First-principles data

pristine ZrN(100), ordered monolayer of the amine C8H19N (R-NH2 → RNH2*, R = octyl), molecules packed at 3.18 per nm², 1 to a cell by optB88-vdW on rev-vdW-DF2 geometries (remark: not checked against measurements; noisy by about 0.05 eV) -> Φ$_{bare}$ 2.70 eV
SiGe:Zn (F-43m, N_Zn = 7.3×10²⁰ cm⁻³, 3.12% of Si sites), long-range-ordered alloy, regularly spaced neutral dopants, constrained to the pristine r2SCAN cell, no SO coupling by TASK on r2SCAN geometries (remark: not checked against measurements) -> calculated undoped band-gap energy E$_{g0}$ 1.106 eV
C-substituted m-phase Hf$_{0.5}$Zr$_{0.5}$O$_{2}$ (P21/c) with an anion-site C fraction of 3.12% and a compensating O-vacancy fraction of 3.12%, stress-free, Hf$_{16}$Zr$_{16}$C$_{2}$O$_{60}$ SQS supercell, one configuration by r2SCAN+rVV10 (remark: not checked against measurements) -> shortest pseudocubic lattice parameter 5.125 Å, length of the middle pseudocubic axis 5.210 Å, max(a$_{pc}$, b$_{pc}$, c$_{pc}$) 5.296 Å
zinc-blende GaAs (F-43m), Cu on Ga's site, net spin 2 μB at charge 0 and 1 μB at charge -1 by HSE06 (remark: such barriers missed their lab check, and real ones can be far lower) -> Marcus activation energy for hole capture by the defect in charge state -1 0.05 eV
luzonite Ga$_{0.75}$Al$_{0.25}$As (P$\bar{4}$3m), germanium substituting for aluminum, chemically ordered alloy by G0W0@r2SCAN + r2SCAN relaxation energies (remark: not converged with the cell's size; not checked against measurements) -> ε(0/+) − E$_{v}$ 1.80 eV
complexation reaction [Ag(C$_{2}$H$_{2}$N$_{3}$)(H$_{2}$O)] + C$_{2}$H$_{2}$N$_{3}$⁻ → [Ag(C$_{2}$H$_{2}$N$_{3}$)$_{2}$]⁻ + H$_{2}$O in water, ligand, in any protonation state: 1,2,4-triazole by ωB97M-V/SMD//B3LYP-D4 with no outer waters (remark: this method missed its lab check; the method's mean absolute error on like measurements is 9.3 log units) -> log K for binding at 25 °C 9.5, standard molar Gibbs energy of reaction at 25 °C -54.2 kJ mol⁻¹
amorphous In-Ga-Zn oxide (In:Ga:Zn = 2:3:1), O atom (bonded to 1 Ga and 2 Zn at 1.83 to 1.98 Å), defect-free, quenched sample 8 by LAK on r2SCAN geometries (remark: such values missed their lab check; a learned potential made the glass) -> C_Q(¹⁷O) 3.46 MHz
hydroxylated monoclinic ZrO$_{2}$(001) surface (7.5 bridging OH/nm²), surface O atom (bonded to 2 Zr, and to Al of the adsorbate; 0.1 Å below the adsorbate-free surface's top heavy atom) beside the adsorbed product of the step O-H* + AlEt3 → O-AlEt2* + C2H6, θ = 0.93 nm⁻² by r2SCAN ΔSCF on r2SCAN+rVV10 geometries (remark: its lab check passed, but had no case like this; the product may have lower forms) -> binding energy E$_{b}$ of the oxygen 1s level with respect to the vacuum level of the surface without adsorbates (calibrated to one measured line) 534.72 eV, O 1s binding energy shift relative to the substrate peak -0.30 eV, initial-state part of BE(O 1s) − BE(substrate O 1s) -0.72 eV, core-hole screening contribution to the O 1s BE shift relative to the substrate signal 0.42 eV
pristine W(110), C atom (bonded to H, 2 C and Mo, and to W of the surface; C-C 1.43 Å, C-Mo 2.26 Å, C-surface W 2.45 Å) of intact adsorbed Mo(C6H6)2, θ = 0.88 nm⁻² by r2SCAN+rVV10 (remark: partly dissociated, with a bond stretched by over 18%) -> C-H bond distance 1.14 Å, height above the topmost non-hydrogen atom of the adsorbate-free surface 2.5 Å
Al$_{7}$BN$_{8}$ (Cm), manganese substituting for aluminum, atomically ordered alloy, substitution at the 4b Wyckoff site, 4 neighbouring N atoms, average site–N distance 1.90 Å by DD-RSH-CAM (remark: this method missed its lab check on levels) -> emission FWHM at room temperature for electron capture in charge state 0 0.70 eV
zinc-blende ZnS (F-43m), B migration by the interstitial mechanism, path: the lowest for long-range travel, charge +3 by HSE06 (remark: a rival form or path lies close; not checked against measurements) -> lowest principal value of the migration dipole tensor, P$_{saddle}$ − ⟨P$_{ground}$⟩ with the ground state averaged over its orientations (positive when it dilates the lattice) -7.0 eV, intermediate principal component of the activation elastic dipole, saddle point minus orientation-averaged ground state (positive if it expands the crystal) -5.0 eV, max. principal value of the migration dipole tensor, transition state minus orientational average of the ground state (> 0 for expansion) -0.1 eV
complex of one sulfur vacancy and 2 hydrogen atoms near the interface of amorphous HfO$_{2}$ on single-layer MoS$_{2}$, 1.5 Å inside the MoS$_{2}$ monolayer, measured from interface 1 by HSE06+D3(BJ) (remark: one site in one model; its depth differs with its charge; not checked against measurements) -> binding energy (positive if bound) relative to 2 separate atoms of interstitial H 0.2 Å into the amorphous HfO2 (Fermi level at the CBM of monolayer MoS2) -0.02 eV
bond scission in adsorbed SiFI3 yielding SiFI2* + I* on the Si/Ti-terminated (131) plane of the C54 polymorph of TiSi2 (Miller indices for a < b < c) by RPBE//rev-vdW-DF2 (remark: not checked against measurements; an adsorbate has partly split; close to its periodic image, so may depend on the cell's size) -> reaction energy for separately adsorbed reactants and products -1.43 eV
SnS-type monolayer PbSnS$_{2}$ with Sn and S in the upper half and Pb and S in the lower half, polar shift along the rectangular-cell diagonal, fully relaxed by LDA (remark: not checked against measurements) -> energy difference ΔE relative to the polar phase 0.32 meV per 4-atom cell
VSi2 (P6222), O trapped at a vacancy of V by PBEsol on rescaled r2SCAN geometries (remark: not checked against measurements) -> base-10 logarithm of the number of vacancies per host atom needed to bind half of the oxygen atoms at 100 °C -25.2, base-10 logarithm of the number of vacancies per host atom needed to bind half of the oxygen atoms at 400 °C -14.2, base-10 logarithm of the number of vacancies per host atom needed to bind half of the oxygen atoms at 800 °C -9.1
gallium zinc oxide (amorphous, 1 Ga per 5 Zn), Ga atom (bonded to 4 O; 3.31 Å from the defect) at interstitial H (charge -1; as H on metal; nearest metals Zn at 1.6 Å, Zn at 1.8 Å, Zn at 3.1 Å, Zn at 3.2 Å and Ga at 3.3 Å) by r2SCAN (remark: such values missed their lab check; a learned potential made the glass; usually not the lowest form at this charge; the sign means little, as η is near 1) -> ⁷¹Ga C_Q 18.9 MHz, quadrupolar asymmetry parameter η$_{Q}$ 0.94
θ-Al2O3 (C2/m), Mg on Al's site next to N on O's site, charge +1, spin 1/2, on the O site with 3 Al at a mean 1.83 Å and the Al site with 6 O at a mean 1.93 Å, about C1 symmetry, nucleus: Al with 3 O at 1.72 to 1.76 Å and 1 N at 1.91 Å, 1.91 Å from the atom with the most spin by r2SCAN on HSE06 geometries -> ²⁷Al C$_{Q}$ 8.58 MHz, Voronoi spin population of the atom 0.001 electrons
2-atom Bi nanocluster on adsorbate-free beta-Si$_{3}$N$_{4}$(0001), most stable structure located, not reacted with the substrate by PBEsol (remark: the same calculation in r2SCAN+rVV10 missed its lab check; the surface is metastable, as it has a lower form) -> binding energy per atom relative to isolated adatoms (positive = bound) 0.62 eV, reaction energy for cluster(N) → cluster(N−1) + isolated adatom, all adsorbed 1.24 eV, E$_{bind}$ per atom, free-atom reference (positive = stable) 3.70 eV
Ru substituted for Cu at the (211) twin boundary of θ-phase CuAl$_{2}$, 0.74 nm² per solute atom by r2SCAN (remark: not checked against measurements) -> Rice-Wang ΔW$_{sep}$ per solute, most favorable free-surface site on either side of the fracture (< 0 embrittling) 0.02 eV, solute-induced change in work of separation, with the solute at its most stable site on either fracture surface 0.00 J/m^2, FS segregation energy of the solute from a substitutional site in bulk CuAl$_{2}$, minimum-energy site on either fracture surface (negative = bound) -0.33 eV
otherwise H-terminated Ge(001)-(2×1), reaction SiCl3* + H* → SiCl2* + HCl(g) (elimination from an adsorbed fragment; the group's Cl leaves with the other site's H, and its Si atom bonds to that site) at the two atoms of one dimer (Ge-SiCl3 and Ge-H), 2.56 nm² supercell by r2SCAN+rVV10 (remark: not checked against measurements) -> net reaction energy to the desorbed, separated products 2.13 eV, reaction energy to the adsorbed products, before desorption 1.86 eV, product desorption energy 0.27 eV
reaction Ni(dmap)2* → Ni(dmap)* + dmap* on Ni/Si-terminated NiSi(111) precovered with 2.6 N(CH3)2 per nm², 1.54 nm² cell, dmap: 1-dimethylamino-2-propoxide by harmonic transition-state theory on RPBE//rev-vdW-DF2 (remark: the layer rearranges into a higher form than its reference, and a lower one may exist; any barrier to entering the layer is left out; may be too fast, as any rise to the separated fragments isn't counted) -> log₁₀ of the reaction probability per gas-surface collision at 300 °C, without blocking by the layer -11.2
hydrogen interstitial defect in amorphous In-Sn-Zn oxide of metal composition In:Sn:Zn = 3:1:2 by HSE06 (remark: a learned potential made the glass; not checked against measurements; the RPA puts such levels lower in energy; some of its traps are shallow in r2SCAN, and may ionise in a larger cell) -> spread (σ) between samples of the ε(+1/-1) level, each charge at its own most stable site 0.13 eV
[Mn(H$_{2}$O)$_{6}$]²⁺(aq) + C$_{10}$H$_{12}$N$_{2}$O$_{8}$⁴⁻(aq) ⇌ [Mn(C$_{10}$H$_{12}$N$_{2}$O$_{8}$)(H$_{2}$O)]²⁻(aq) + 5 H$_{2}$O, ligand, in any protonation state: ethylenediaminetetraacetate by LC-ωPBE-D3(BJ)/SMD//B3LYP-D4 with no outer waters (remark: the same calculation in ωB97M-V/SMD missed its lab check; the method's mean absolute error on like measurements is 10.4 log units) -> log K for binding at 25 °C 43.4
non-crystalline In–Ga–Zn oxide with [In]:[Ga]:[Zn] = 4:1:1, O atom (of those within 4 Å) whose 1s level changes most at an O vacancy holding one H (charge -1; with two electrons trapped on metals) by HSE06 on r2SCAN geometries (remark: such values missed their lab check; a learned potential made the glass; most sites may ionize in a larger cell; some sites aren't minima in HSE06; some sites include a lasting rearrangement of the glass; most sites are probably less stable than at charge +1) -> site-averaged magnitude of C_Q for ¹⁷O (23 sites) 3.97 MHz, minimum magnitude of the ¹⁷O quadrupolar coupling constant C_Q over 23 sites 1.04 MHz, largest absolute ¹⁷O quadrupole coupling constant C_Q among 23 sites 6.16 MHz, standard deviation (1σ) of the magnitude of the ¹⁷O quadrupolar coupling constant C_Q over 23 sites 1.52 MHz, mean magnitude of the ¹⁷O quadrupolar coupling constant C_Q over the 3 sites coordinated by 2 In and 1 Zn 4.58 MHz, site-averaged ¹⁷O quadrupolar coupling magnitude abs(C_Q) over 6 sites bonded to 3 In 5.45 MHz
Pt(111) clean surface, reaction OMe* + H* → MeOH (ligand's removal by adsorbed hydrogen; following MeOH → OMe* + H*), 1.07 nm² supercell by transition-state theory on r2SCAN+rVV10 (remark: not checked against measurements; its electronic state is in doubt) -> base-10 logarithm of the barrier-crossing rate constant in s⁻¹ at 100 °C 8.1, base-10 logarithm of the barrier-crossing rate constant in s⁻¹ at 200 °C 9.1, base-10 logarithm of the barrier-crossing rate constant in s⁻¹ at 300 °C 9.7, base-10 logarithm of the barrier-crossing rate constant in s⁻¹ at 400 °C 10.2
densified amorphous SiO2, reaction Si-O + HCl → Si-Cl + H-O of one molecule with one Si-O bond, at one 1.65 Å bond picked for a low product, with the attacked Si bonded to 4 O, and the leaving O to 2 Si at an angle of 123° to the bond by r2SCAN+rVV10 (remark: this method missed its lab check on reaction energies; the glass is a bond-switching model) -> energy of reaction from the separated gas molecule and glass, negative when energetically favored -0.31 eV
one oxygen atom introduced into the amorphous Ru$_{50}$Zr$_{50}$ structure, in one cell, at the most stable site, with nearby atoms Zr 2.18, Zr 2.18, Zr 2.22, Ru 2.23, Zr 2.33, Zr 2.60 Å away, without zero-point energy by r2SCAN (remark: not checked against measurements; a learned potential made the glass) -> ΔE$_{sol}$ per atom from triplet O$_{2}$(g) at the lowest-energy site -4.82 eV
fluorinated wurtzite ZnO(10$\bar{1}$0) with 11.9 F per nm², surface Zn atom (bonded to 2 O and 2 F, and to F of the adsorbate; 2.7 Å below the adsorbate-free surface's top heavy atom) beside reacted HF (split into F (on Zn) and H (on O)), θ = 0.75 nm⁻² by HSE06 ΔSCF on r2SCAN+rVV10 geometries (remark: its lab check passed, but had no case like this; the surface is metastable, as it has a lower form; its calibration, in a metal, may not carry over; other products may be lower) -> binding energy E$_{b}$ of the zinc 2p3/2 level with respect to the vacuum level of the surface without adsorbates (calibrated to one measured line) 1029.02 eV
gallium zinc oxide (amorphous, 5 Ga per 1 Zn), O atom (bonded to 3 Ga; 3.50 Å from the defect) at an O vacancy (charge +2; the missing O was bonded to 3 Ga; nearest metals Ga at 2.2 Å, Ga at 2.5 Å, Ga at 2.6 Å, Ga at 3.1 Å and Zn at 3.1 Å) by LAK on r2SCAN geometries (remark: such values missed their lab check; a learned potential made the glass) -> C_Q(¹⁷O) 4.60 MHz
organosilicate glass (SiCOH) with 25% of its bridges as Si-CH$_{2}$-Si (Si$_{32}$C$_{16}$O$_{48}$H$_{32}$ model), one HF molecule, at one cell's bottleneck, in a ring of 11 Si, 5 C and 6 O atoms, centred 1.52 Å from the nearest atom of the undisturbed glass, closest contact F to H 2.17 Å by transition-state theory on r2SCAN+rVV10 (remark: not checked against measurements; the glass is a bond-switching model; may hold only below about 10^2 Pa; uncertain by an order of magnitude or more; a real film may be far more permeable) -> base-10 logarithm of the gas permeability of that cell in mol/(m·s·Pa) at 25 °C in the dilute limit -11.7
reaction Ni(CH2CHCH2)(Cp)* → Ni(CH2CHCH2)* + (Cp)* on Al/Ni-terminated NiAl(110) precovered with 2.1 CH3CH(CH2)CH3 per nm², supercell area of 0.94 nm² by RPBE//rev-vdW-DF2 (remark: DFT didn't follow the whole path; the reactant is unbound in this method, so this means little) -> activation energy from the adsorbed reactant 1.34 eV
MgO (Fm-3m), Hg on Mg's site, net spin 2 μB at charge +2 and 1 μB at charge +1 by r2SCAN (remark: one charge would lose its carrier to a band; the carrier changes its orbital on the way; from an extrapolated curve; such barriers missed their lab check, and real ones can be far lower) -> Marcus activation energy for hole capture by the defect in charge state +1 0.23 eV